First-principles data

Calculations on the gas-phase dissociative electron attachment e⁻ + S(NHMe)(NEtMe) → S(NEtMe) + NHMe⁻ with B2GP-PLYP-D3(BJ)//ωB97X-D3(BJ) (remark: not checked against measurements) yield a thermochemical reaction threshold ΔE(0 K) of 1.80 eV. With r²SCAN, we obtain for In substituting for P near the interface between Al₂O₃ and In-terminated InP(001) (1.1 Å into the InP from interface 2, the lower cation-terminated (001) face of InP against Al2O3, at a site bonded to 4 In) (remark: one site in one model; one charge is only metastable; includes a wider rearrangement of the stack; the same calculation in HSE06 missed its lab check) a (+3/+2) charge transition level above the VBM of InP of -0.09 eV, a (0/-1) charge transition level above the VBM of InP of 1.05 eV and a (-1/-2) charge transition level above the VBM of InP of 1.31 eV. With r2SCAN + Landauer transport, we obtain for the Si-doped Σ3 (111)[11̄0] coherent twin grain boundary of fcc Al (solute in place of Al, solute density per area 2.89 nm⁻²) (remark: this method missed its lab check on pure metals' clean boundaries; the solute hardly binds there; the solute's site lies off the boundary plane; may not be converged) an added area-specific resistance vs. the undoped boundary of 0.086 fΩ m², an area-normalized resistance of 0.222 fΩ m², a mean electron reflection probability of 23.7 % and a Landauer conductance per unit area of 1.067 ×10¹⁵ S/m². With r2SCAN+rVV10, we obtain for CF₂ on θ = 0.25 ML O (fcc hollows, 2×2) on Pt(111) (molecularly adsorbed at 0.94 per nm²) (remark: at best metastable, as a reacted form is lower in r2SCAN+rVV10; a bond of the surface opens) an E_def(surface) of 2.23 eV, an adsorbate preparation energy of 0.14 eV, an interaction energy of the strained adsorbate and surface in the distortion/interaction analysis of -5.76 eV, a non-local van der Waals contribution to the adsorption energy of -0.21 eV, a ZPE change on adsorption of 0.11 eV and a largest harmonic wavenumber of the adsorbed species of 1166 cm⁻¹. Calculations on the (La_Hf–Cuᵢ) defect complex in monoclinic HfO₂ (total magnetic moment 1 μB for q = -1 and 0 μB for q = -2) with HISS (remark: one charge is never the lowest (negative U); such values missed their lab check) yield a Franck–Condon energy E_FC in final charge state -1, from the ground-state geometry of initial charge state -2 of 1.07 eV, a dimensionless Huang–Rhys coupling constant S for the defect relaxing in charge state -1 from its charge -2 geometry of 29, an energy of the effective phonon mode at charge -1, 1D configuration coordinate for the -1/-2 transition of 30 meV, a Franck–Condon energy E_FC in final charge state -2, from the ground-state geometry of initial charge state -1 of 1.04 eV, a dimensionless Huang–Rhys coupling constant S for the defect relaxing in charge state -2 from its charge -1 geometry of 27 and an energy of the effective phonon mode at charge -2, 1D configuration coordinate for the -1/-2 transition of 32 meV. Calculations on an O atom (neighbours Zn at 1.93 Å (which has 4 O), Ga at 1.95 Å (4 O), Zn at 2.07 Å (4 O), Zn at 2.16 Å (4 O)) in amorphous Ga-Zn oxide (Ga:Zn = 1:1) (defect-free, quenched sample 8, 1 eV broadening, energy scale calibrated to ZnO's measured peak) with r2SCAN with half a core hole (remark: not checked against measurements; a learned potential made the glass) yield a cross-section at the top of the only O K-edge NEXAFS peak of 1.45 Mb. Calculations on aqueous-phase scission of the silicon–nitrogen bond in Si(CH₃)₃-NHSiH₃ (a molecular model for SiCN) by the H₂F₃⁻ ion (explicit solvation by 3 extra waters, 1 molar etchant, direct channel, not via an adduct) with ωB97M-V/SMD//B3LYP-D4 (remark: this method missed its lab check; the change with temperature is unreliable; ωB97M-V's Si-N barriers are far below those from measured etch rates) yield a ΔG‡ at 80 °C (maximum rise in G from the reactants or any prior minimum) of 62.0 kJ/mol and a decadic logarithm of the Eyring–Polanyi rate per bond in s⁻¹ at 80 °C with etchant at 1 mol dm⁻³ of 3.7. Calculations on the reaction Al(CH3CH(CH2)CH3)3* → Al(CH3CH(CH2)CH3)2* + CH3CH(CH2)CH3* on Al/Sc-terminated Al3Sc(111) precovered with 2.0 acac per nm² (2.03 nm² cell, acac: acetylacetonate) with r2SCAN+rVV10//rev-vdW-DF2 (remark: the same calculation in rev-vdW-DF2 missed its lab check on clean surfaces' barriers; the layer rearranges into a higher form than its reference, and a lower one may exist) yield a forward barrier E_a,fwd, referenced to the adsorbed reactant of 0.42 eV and a transition-state energy referenced to the vapor-phase reactant of -0.51 eV.